Calculations on the (110) surface of Cs5AgBr4 (space group I4/mmm) (7.2 Å film) with DFT-r2SCAN yield a computed lowest direct band-gap energy E_dir of 2.413 eV.
Calculations on the (10-10) surface of AgSnCl3 (space group R-3) (4.1 Å film) with HSE12 yield a computed lowest direct band-gap energy E_dir of 4.540 eV.